First-principles data

CaPd2Si2 (I4/mmm) (r2SCAN structure) was studied in HSE06 + Boltzmann transport with a constant relaxation time (remark: the same calculation in r2SCAN missed its lab check on Hall coefficients for a constant mean free path; a component's sign depends on the scattering that is assumed), where its ordinary low-field Hall coefficient RH for B ∥ a at 295 K (negative for electrons) equals 0.936 ×10⁻¹⁰ m³/C, its ordinary Hall resistivity per unit field ρH/B at 295 K for weak B along c (negative for electron-like conduction) equals 0.004 ×10⁻¹⁰ m³/C and its low-field ordinary Hall constant at 295 K, averaged over field directions (positive if hole-like) equals 0.625 ×10⁻¹⁰ m³/C.
Within RPBE//r²SCAN+rVV10, the etch step NF3(g) → 2 F (each on 1 Ti) + NF (on 2 Ti) (NF3 breaking its N-F bond) on clean TiN(100) slab (periodic surface cell, 1.16 nm² in area) (remark: not checked against measurements) is found to have an adsorption energy of the unreacted molecule (negative = exothermic) of 0.16 eV and a reaction energy with the separated reactants as the zero of energy of -6.01 eV.
Within DFT-LDA, polar orthorhombic ZrO2 (space group 29) with cation-site Ba at 3.12% and compensating O vacancies on 1.56% of the O sublattice (ε_biax = -1%, (001) film, one Zr31BaO63 SQS, monodomain, axes: 1 long, 3 along P (P = 0 in fluorite)) (remark: not checked against measurements) is found to have a stiffness coefficient C44 of 85 GPa, a stiffness coefficient C55 of 91 GPa and a stiffness coefficient C66 of 124 GPa.
(cyclopentadienyl)tris(dimethylamido)zirconium adsorbed on amorphous SiO2 with 4.1 OH/nm² (1.45 nm² of surface per supercell) was studied in r²SCAN+rVV10 (remark: one patch of a glass that a learned potential made; the slab has a lower form), where its change in the cell's dipole moment on adsorption (positive if its positive end points outward) equals 0.69 e Å, its vibrational zero-point term in the adsorption energy equals 0.08 eV and its harmonic entropy change of adsorption, ΔS_ads(250 °C, 1 bar) equals -259 J/(mol K).
VIr3 (Pm-3m, No. 221) was studied in PBEsol + Boltzmann transport (remark: the same calculation in r2SCAN missed its lab check), where its ρph(295 K) equals 11.1 micro-ohm cm, its ρph(373 K) equals 14.4 micro-ohm cm and its ρph(673 K) equals 27.4 micro-ohm cm.
the fragmentation of gaseous CF3CH2OCF2CHF2 into CF3CH2OCF2 and CHF2⁻ upon electron capture (parent molecule: 1,1,2,2-tetrafluoroethyl 2,2,2-trifluoroethyl ether) was studied in PBE0-D3(BJ)//ωB97X-D3(BJ) (remark: not checked against measurements), where its thermodynamic threshold energy at 0 K equals 3.31 eV.
Ru on Hf's site in monoclinic HfO2 (P21/c) (charge +1, spin 3/2, about C1 symmetry, nucleus: O with 1 Ru at 1.93 Å and 2 Hf at 2.11 Å, 1.93 Å from the atom with the most spin) was studied in HSE, where its Np↑ − Np↓ in the atom's PAW sphere equals 0.064 electrons.
Within r²SCAN, Ni at the hcp Ru Σ7 (21-30)[0001] symmetric tilt GB (Ru-site substitution at the loosest site, GB area per solute 0.61 nm²) (remark: this method missed its lab check) is found to have a segregation energy ΔE_seg from a bulk Ru substitutional site (negative if bound) of -0.10 eV.
A pair made of an oxygen vacancy and hydrogen in an interstitial position (V_O–H_i) in beta-gallium sesquioxide (C2/m, No. 12) (O site type: 3 × Ga at mean 1.91 Å, spin polarization 1 μB at q = +2 and 0 μB at q = +1, metastable minimum used for q = +1) was studied in r²SCAN + one-dimensional multiphonon theory with HSE06 coupling (remark: one charge is never the lowest (negative U); the pair isn't bound at some charges; the host also self-traps holes; from an extrapolated curve; the repulsion is overstated; such values missed their lab check badly, and real capture can be far faster), where its direct NMP hole capture cross section, 300 K, charge state +1 equals 1.6e-20 cm².
Randomly placed Mo atoms on Si sites in MoSi2 (I4/mmm) (3.2 per 100 lattice sites, or 5% of the Si sites, atoms at rest, averaged over directions) was studied in r²SCAN + Kubo-Greenwood on PBEsol geometries (remark: not checked against measurements; the true value may be far higher, owing to localization; the host has few or slow carriers, so it may be off severalfold; run without spin, though such a defect may be magnetic), where its ρ0 equals 414 micro-ohm cm and its specific residual resistivity of the defects ρ0/c equals 130 μΩ cm per % of sites.
Within r²SCAN on r²SCAN+rVV10 geometries, an O atom (in CO2; bonded to C) of reacted CO2 (turned into C2H3O2 (with CH3 from the slab, on Si)) on Si(111) surface with each topmost Si atom capped by one CH3 (areal coverage of 0.87 per square nanometer) (remark: other products may be lower; less sure, as electrons probably drifted into a level that the hole pulls down) is found to have a q_Bader(O) with the core hole (hole charge included) of -0.70 e and a change in adsorbate Bader electron population from the ground state to the core-hole state (overestimates electron transfer) of 0.56.
pseudomorphic copper on iridium (100) (film thickness of 3 monolayers) was studied in r²SCAN+rVV10, where its Φ equals 4.55 eV, its min. distance, first deposited layer to substrate iridium atoms equals 2.62 Å, its mean Bader charge per first-layer atom equals 0.15 e, its absolute Hirshfeld spin moment per atom of the top layer equals 0.00 μ_B and its d-band center of the top layer relative to the Fermi level equals -2.31 eV.
Within ωB97X-D3(BJ), the gas-phase protolysis Mo(CH2CHCH2)Cp(CO)2 + HCl → MoCpCl(CO)2 + CH3CHCH2 is found to have an interatomic distance R(Mo-Cl) of the newly created bond in the first product of 2.31 Å, a Mayer's bond order for the new molybdenum-chlorine bond in the first-listed product of 0.99, a q_Mo (Hirshfeld, product 1) of 0.41 e, a H-C distance (new bond, second product) of 1.10 Å and a Mayer bond order (MBO) of the newly formed H–C bond in the second product of 0.96.
the fragmentation of surface-bound CH3C(C)(CH2)NH2 into surface-bound CH3C(C)CH2 and NH2 on the (001) face of beta-Mo2N terminated by molybdenum and nitrogen was studied in harmonic transition-state theory on r²SCAN+rVV10//rev-vdW-DF2 (remark: the same calculation in rev-vdW-DF2 missed its lab check on barriers), where its log10 of the forward rate constant in s⁻¹ at 200 °C equals 4.0, its log10 of the forward rate constant in s⁻¹ at 300 °C equals 5.9, its log10 of the forward rate constant in s⁻¹ at 400 °C equals 7.2 and its 300 °C reverse rate constant per site at unit coverages, log10(k/s⁻¹) equals -0.7.
The reaction N-H* + Ir(acac)3 → N-Ir(acac)2* + Hacac (first ligand exchange) on NH2/NH-terminated β-Si3N4(0001) (6.0 NH2 nm⁻², 6.0 NH nm⁻²) (slab model with a 1.50 nm² lateral cell) was studied in HSE06-D3(BJ)//r²SCAN+rVV10 (remark: not checked against measurements; a structure isn't fully relaxed), where its precursor-state adsorption energy before reaction (negative = bound) equals -1.04 eV, its energy of the separated products relative to the separated reactants equals 0.86 eV, its energy of the separated products relative to the separated reactants, at the best site found equals 0.74 eV and its energy of the adsorbed products relative to the separated reactants, before desorption equals 0.01 eV.
Cd substituting for Al at the 180° domain wall on (10-10) in wurtzite AlN (IDB*-type inversion domain wall (zigzag), defect in the -1 charge state, areal defect density 1/93 Å⁻²) was studied in PBEsol on r²SCAN+rVV10 geometries (remark: not checked against measurements; uncorrected for its images' field, which can attract the wall), where its binding energy between defect and domain wall, Eb > 0 for attraction equals 0.038 eV and its magnitude of ΔE between the domains on either side of the wall equals 0.000 eV.
Within r²SCAN+rVV10, bis(ethylcyclopentadienyl)ruthenium adsorbed on a full inhibitor layer of ethanol (bound by EtOH + OH* → C2H5O* + H2O; 4.1 per nm²), less one molecule per cell, on amorphous TiO2 with 4.1 OH/nm² (1.46 nm² of surface per supercell) (remark: one patch of a glass that a learned potential made) is found to have a nearest-neighbor distance from the molecule's H to inhibitor O of 2.36 Å, a z-position of the precursor Ru relative to the top heavy atom of the undisturbed layer of 0.4 Å and a net Bader charge on the adsorbed molecule of 0.02 e.
wurtzite GaN with Hf on 12.5% of the cation sites and compensating vacancies on 4.17% of the cation sites (stress-free, one quasi-random Ga40Hf6N48 cell) was studied in r²SCAN (remark: not checked against measurements), where its electromechanical coupling factor kt² equals 4.3 %.
an O vacancy with added NH near the interface of Si4O5N2 on Si(001) (0.3 Å from interface 1 on the amorphous Si4O5N2 side) was studied in TASK (remark: one site in one model; one charge is only metastable; the passivant doesn't stay bonded at the defect; the same calculation in HSE06 missed its lab check), where its defect level (0/-1) above EV of silicon equals 3.43 eV.
the gas-phase dissociative electron attachment e⁻ + SiMeI3 → SiI3⁻ + CH3 was studied in r²SCAN-D4//ωB97X-D3(BJ) (remark: not checked against measurements), where its thermodynamic threshold energy at 0 K equals 0.24 eV.
Within scalar-relativistic r²SCAN, the silicon–iodine neutral-atom pair in isolation (positive sign corresponds to δ+ on I, lowest electronic state obtained) is found to have a dipole moment at R = 0.25 Å of 4.40 D, a dipole moment at R = 0.3 Å of 4.14 D, a dipole moment at R = 0.35 Å of 3.11 D, a dipole moment at R = 0.4 Å of -2.85 D, a dipole moment at R = 0.45 Å of -1.87 D and a dipole moment at R = 0.5 Å of -1.09 D.
Within LAK on r²SCAN geometries, a Ga atom (bonded to 5 O at 1.84 to 2.16 Å) in non-crystalline In–Ga–Zn oxide with [In]:[Ga]:[Zn] = 2:2:1 (defect-free quenched configuration #7) (remark: such values missed their lab check; a learned potential made the glass) is found to have a nuclear quadrupole coupling constant C_Q of ⁷¹Ga of 13.8 MHz.
Within DFT-LDA, a rutile cell of 8 TiO2 formula units with 1 Ti replaced with Al and 1 H inserted interstitially (most stable configuration found, (110)-oriented film pseudomorphic on SnO2, P1 symmetry) (remark: not checked against measurements) is found to have a strain energy relative to the unstrained cell of 325.9 meV per formula unit, an avg. in-plane stress (tensile +, compressive −) of 18.1 GPa, an in-plane lattice-mismatch strain via basal parameter a (negative if compressive) of 4.09 % and an εin-plane imposed through lattice constant c (tensile strain positive) of 9.56 %.
HCHO/a-Al2O3 with 7.2 surface OH groups per nm² (non-dissociative adsorption, θ = 0.90 nm⁻²) was studied in r²SCAN+rVV10 (remark: one small patch, and a learned potential made the glass; the surface is metastable, as it has a lower form; at best metastable, as a reacted form is lower in r2SCAN+rVV10), where its slab deformation energy equals 0.37 eV, its E(adsorbate in adsorbed geometry) − E(relaxed free adsorbate) equals 0.03 eV, its interaction energy of adsorbate and substrate frozen in their adsorbed geometries equals -1.33 eV, its non-local dispersion part of the adsorption energy equals -0.15 eV, its change in zero-point energy upon adsorption equals 0.09 eV and its highest normal-mode wavenumber of the adsorbate in the harmonic approximation equals 3084 cm^-1.